Calculated properties

When Hg incorporated on the Al sublattice (Hg_{Al}) in δ-LiAlO2 (sublattice concentration 1/10) is calculated with DFT-HSE06, the substitution energy is 10.81 eV. We ran DFT-HSE06 on a neutral Ir vacancy defect (v_{Ir}) in rhombohedral IrAlF6 [R-3] (32-atom cell, chemical potentials of the pure elements) (remark: doubtful) and found that its formation energy is 5.48 eV. We ran DFT (LDA) on the (100) facet of tetragonal AgZnAsO4 [I-4] (film 5.0 angstroms in thickness) and found that its electron affinity is 4.59 eV. When the (010) facet of monoclinic BeZnS2 [Cm] (film 5.4 angstroms in thickness) is calculated with r2SCAN+D4, the electron affinity is 3.65 eV. We ran DFT-PBEsol on IrPdSi2 [P21/m] and found that its bulk modulus is 198 GPa. When trigonal Zr8NO2 [P-3m1] is calculated with SevenNet-0 (machine-learned potential), the elastic constant C11 is 156.3 GPa, the elastic constant C12 is 163.1 GPa, the elastic constant C13 is 85.04 GPa, the elastic constant C33 is 109.3 GPa and the elastic constant C44 is 20.70 GPa. We ran DFT-PBEsol on a neutral Sc interstitial in Y5Sc3 [P4mm] (32-atom cell) and found that its density of states within about 0.4 eV of the Fermi level is 1.568 states/eV per atom. We ran DFT-HSE06 on the (001) facet of orthorhombic Y3AlSe2 [Immm] (film 12.7 angstroms in thickness) and found that its density of states within about 0.2 eV of the Fermi level is 0.141 states/eV per atom. We ran MS-B86bl on the (100) facet of orthorhombic ZnGeO3 [Pnma] (film 10.1 angstroms in thickness) and found that its ionization potential is 6.49 eV. When tetragonal Ti3Ni4As4 [I-42m] is calculated with GW (G₀W₀@PBEsol), the calculated widest gap near the Fermi level is 0.969 eV and the calculated gap between filled and empty levels is 0.969 eV. We ran DFT-r2SCAN on the (010) surface of Cs2LiSb [Cmcm] (21.8 Å film) and found that its surface energy is 0.44 J/m². When monoclinic Mn2Fe3Pd [C2/m] is calculated with DFT-PBEsol (remark: doubtful), the shortest distance between two atoms is 2.439 Å. When Ir incorporated on the Zr sublattice (Ir_{Zr}) in AlB2-type ZrB2 [P6/mmm] (sublattice concentration 1/8) is calculated with r2SCAN+rVV10, the density of states within about 0.4 eV of the Fermi level is 0.215 states/eV per atom. When the (11-20) facet of hexagonal Nb4GaC2P [P-6m2] (film 4.8 angstroms in thickness) is calculated with DFT-HSE06, the calculated band gap is 0.00 eV. When B incorporated on the N sublattice (B_{N}) (next to 3 Hf and 3 Zr) in rhombohedral HfZrNbN2 [R3m] (B doping level: 12.5%) is calculated with DFT-r2SCAN, the lattice constant a is 3.210 Å, the lattice constant c is 23.13 Å, the mean distance from the doped site to its 6 nearest neighbours is 2.298 Å and the change in volume per atom is 1.782 %. We ran DFT-r2SCAN on the (110) facet of orthorhombic CoCrO4 [Cmcm] (film 8.9 angstroms in thickness) and found that its largest spin moment on one atom is 2.650 μB. We ran DFT-r2SCAN on the (100) facet of tetragonal Tl2PtCl5Br [I4mm] (film 6.9 angstroms in thickness) and found that its surface energy is 0.11 J/m². We ran DFT-r2SCAN on a neutral Ga self-interstitial (Ga_{i}) in orthorhombic MgZn6Ga2 [Immm] (cell size N_atoms = 27) and found that its density of states within about 0.4 eV of the Fermi level is 0.277 states/eV per atom. We ran MS1 on orthorhombic Zr3NbTi2Ge4 [Amm2] (remark: doubtful: it includes the strain energy of another functional's geometry) and found that its energy of mixing from Zr2TiGe2 and Nb2TiGe2 in the P4/mbm structure is 6.716 meV/atom. When a neutral Ga vacancy defect (v_{Ga}) in tetragonal TiRhPdGa [I-4m2] (32-atom cell, chemical potentials of the pure elements) is calculated with DFT-HSE06 (remark: doubtful: it includes the strain energy of another functional's geometry), the formation energy is 2.69 eV. When the (110) facet of tetragonal TaIr [I4_1/amd] (film 9.6 angstroms in thickness) is calculated with DFT-r2SCAN, the density of states within about 0.2 eV of the Fermi level is 0.672 states/eV per atom. We ran HSEsol on Ga incorporated on the Al sublattice (Ga_{Al}) in 413 MAX phase Ti4AlN3 (Ga doping level: 25%) and found that its calculated gap between filled and empty levels is 0.000 eV. We ran DFT-HSE06 on a neutral Nb-on-Ti antisite (site 2 of 3) in NbTi5C6 [P2/m] (24-atom cell) and found that its density of states within about 0.4 eV of the Fermi level is 0.185 states/eV per atom. When Mo incorporated on the Zr sublattice (Mo_{Zr}) (15-fold site) in orthorhombic MgZr3N [Cmcm] (sublattice concentration 1/18) is calculated with HISS, the density of states within about 0.4 eV of the Fermi level is 0.416 states/eV per atom.